Calculated properties

At the non-SCC DFTB (tight binding) level, β-SiC shows an energy relative to the R3m phase of -4.03 meV atom⁻¹.